Calculated properties

ordered Na₀.₅Li₀.₅Ta₀.₅Nb₀.₅O₃ [C2] by MACE-MPA-0+D3(BJ) (machine-learned potential) (remark: doubtful: the cell and its end members may not have kept one structure) => mixing enthalpy with respect to C2 Li₂TaNbO₆ and C2 Na₂TaNbO₆ 0.672 meV/atom